Computed values

1. La-In-Bi compound La2In3Bi3 (Pmmm), (112)-oriented surface: r2SCAN meta-GGA (remark: on (112), O next to La, H to Bi) energy of H2O's fragments side by side in r2SCAN -0.34 eV